[PBEsol] Sr4SbPBr2 (space group P2_1/m) (remark: doubtful): CBM effective mass = 0.39 m_0
[PBEsol] BAl4P4As (space group I-4): CBM effective mass = 0.32 m_0
[BLYP] Al2Li2SeS3 (space group P1), ordering with P1 symmetry, 58% of pairs unlike: CBM effective mass = 0.31 m_0
[r2SCAN] GaTaO4 (space group Imm2): CBM effective mass = 0.96 m_0